Simulation summary

r2SCAN predicts that the (103) surface of HoPd2Si2 in I4/mmm has a work function Φ of 4.17 eV.
r2SCAN+rVV10 predicts that Li2Cu2SiS4 in Pnma has a magnetic moment of 0.00 Bohr magnetons per atom.
PBEsol gives MoS2: monolayer MoS2 with 1 Mo and 2 S removed, structure 081b89 a total energy change from the initial state of -0.75 eV.
PBE predicts that Ba2Ir in P-3m1 has a mean atomic volume of 44.6 Å^3/atom.
PET-MAD, by classical dynamics predicts that Cs2Cu7Se4Te2 in P4mm (element: Cu, temperature: 600, vacancies: 0) has a log10 of the Cu tracer diffusivity (or its upper bound) at 600 K in the defect-free crystal from universal MLIP molecular dynamics of -6.30 cm²/s and an activation energy of copper self-diffusion in the pristine crystal from universal-potential molecular dynamics of 0.31 eV.
PBE predicts that BaKPt2 in Pmmn has a mean atomic volume of 31.6 Å^3/atom.
NEVPT2 predicts that Na3O6SbZn2 in C2/m has a Ni²⁺ ³A_2 → ³T_2 transition energy of 1.06 eV, a position of the ³A_2(³F) → ³T_1(³F) band of Ni²⁺ of 1.79 eV and an energy of the ³T_1(³P) absorption band of Ni²⁺ of 3.37 eV.
r2SCAN+rVV10 predicts that K2PbCl6 in Fm-3m has a calculated band gap E_g of 1.40 eV.
RPBE adsorption energies and vibrations in a desorption rate by detailed balance predicts that Pt3In/Re(0001) under −1% strain at 200 °C has a T_des of 168 K.
r2SCAN+rVV10 predicts that BiBrCdO2(100) surface in I4mm (against: water) has an ionization energy calculated with the slab's functional of 5.17 eV and an electron affinity (EA) from the exchange-correlation functional used for the slab of 3.31 eV.
r2SCAN+rVV10 predicts that B2ReY in Pnma has a mass density of 9.81 g/cm3, a ΔE vs. competing phases of -8 meV/atom, a cohesive energy per atom of 6.82 eV per atom and a density of states at the Fermi energy of 0.12 per eV per atom.
HSE06 gives BiF4K in P4/mmm a calculated lowest direct bandgap of 6.60 eV.